{"compound": "triclinic ordered CsSbS0.5TeSe0.5", "space_group": "P1", "method": "PET-MAD-S 1.6 (machine-learned potential)", "volume [Å³/atom]": 43.0}
{"compound": "trigonal Hf2ZrSeTe5", "space_group": "P3m1", "method": "r²SCAN+D3(BJ)", "lattice constant a [Å]": 3.936, "lattice constant c [Å]": 20.04, "density [g/cm³]": 7.199, "mean distance to the nearest neighbour [Å]": 2.841, "shortest distance from Se to its first shell of neighbours [Å]": 2.685, "longest distance from Se to its first shell of neighbours [Å]": 2.685}
{"compound": "tetragonal ordered Mg0.25Zn0.75ZrRh", "space_group": "I4mm", "method": "MACE-MPA-0 (machine-learned potential)", "bulk modulus [GPa]": 125}
{"compound": "SnSi6C", "space_group": "P3m1", "system": "at 10 GPa", "method": "hybrid DFT (HSE06)", "remark": "without LO-TO splitting", "highest zone-center phonon frequency [cm-1]": 656}
{"compound": "monoclinic LaBiO2Se", "space_group": "P21/m", "system": "+3% strain along [001], no Poisson relaxation", "method": "DFT (LDA)", "calculated smallest direct gap [eV]": 2.178}
{"compound": "rocksalt tantalum carbide", "system": "[001]–[110] shear strain: +2.25%", "method": "DFT (r2SCAN)", "remark": "doubtful", "phonon-limited resistivity at 300 K [μΩ cm]": 19.8, "experiment": "unstrained TaC (NaCl type, Fm-3m): resistivity = 30 μΩ cm"}
{"compound": "tetragonal BaIr2Sb2 (barium iridium antimonide)", "space_group": "I4/mmm", "method": "DFT (r2SCAN)", "remark": "without LO-TO splitting", "highest zone-center phonon frequency [cm-1]": 204}
{"compound": "W4MoN5", "space_group": "P-6m2", "method": "hybrid DFT (HSE06)", "formation energy [eV/atom]": -0.07}
{"compound": "hexagonal ordered Mo0.75W0.25N2", "space_group": "P-6m2", "method": "DFT-PBEsol", "elastic constant C33 [GPa]": 1007, "elastic constant C44 [GPa]": 223.2, "highest zone-centre vibration of the computed cell [cm⁻¹]": 1097, "energy of mixing from MoN2 and WN2 in the P-6m2 structure [meV/atom]": -1.034, "Poisson's ratio (Hill average)": 0.241, "longitudinal speed of sound in a polycrystal [km/s]": 8.735}
{"compound": "LiTaRuSi", "space_group": "F-43m", "method": "DFT (LDA)", "calculated band gap [eV]": 0.51}
{"compound": "tetragonal MoCo3 intermetallic", "space_group": "I4/mmm", "system": "keeping the MoPt3 lattice", "method": "SevenNet-0 (machine-learned potential)", "remark": "without LO-TO splitting", "highest zone-center phonon frequency [cm-1]": 69}
{"compound": "tetragonal NaTaN2 (sodium tantalum nitride)", "space_group": "I-42d", "method": "MS-B86bl", "hole mass (harmonic mean over directions) [m_e]": 1.331}